According to r2SCAN+SOC, GaCu₂AgS₄ (110) in #31 (9.7 Å slab) has a workfunction of 5.93 eV.